Computed values

Calculations on Pb$_5$STe$_4$ (space group Immm, no. 71) with DFT-r2SCAN yield an E$_f$ of -0.52 eV per atom.
With DFT-r2SCAN, we obtain for BaCo$_2$F$_6$ (space group P$\bar{3}$1m, no. 162) an E$_f$ of -2.88 eV per atom.
Calculations on LaFeSn$_3$ (space group I4mm, no. 107) with DFT-PBEsol yield an E$_f$ of -0.44 eV per atom.
With MACE-MPA-0 (machine-learned potential), we obtain for Hf2CrRh (space group P4/mmm) an E$_f$ of -0.45 eV per atom.
With r²SCAN+SOC, we obtain for InGaS2 (space group C2/c) an E$_f$ of -0.68 eV per atom.
With DFT-HSE06, we obtain for Ti$_2$Ag$_5$ (space group I4/mmm, no. 139) (remark: doubtful: it includes the strain energy of another functional's geometry) an E$_f$ of -0.02 eV per atom.
With PET-OMat-S (machine-learned potential), we obtain for CoAuSn$_6$ (space group R$\bar{3}$, no. 148) an E$_f$ of -0.03 eV per atom.
With DFT-PBEsol, we obtain for V3C (space group Cmcm) an E$_f$ of -0.40 eV per atom.